Calculated properties

A Ga atom (bonded to 4 O; 3.74 Å from the defect) at an O vacancy holding two H (charge +2; as one H on metal and a hydroxyl; the missing O was bonded to 1 In, 1 Ga and 1 Zn; nearest metals Ga at 1.8 Å, In at 2.1 Å, Zn at 2.6 Å, Ga at 3.1 Å and Zn at 3.8 Å) in amorphous InGaZnO4 of low density (4.75 g/cm³) was studied in r2SCAN meta-GGA (remark: not checked against measurements; a learned potential made the glass; without the cell's charged background, about 0.2 eV higher per unit of positive charge; with the core hole its sign may differ), where its Ga 1s BE shift (initial state only) vs. mean Ga BE of the defect-free film equals -0.71 eV and its Ga 1s binding energy shift without final-state effects, relative to the same atom in the absence of the defect equals -0.01 eV.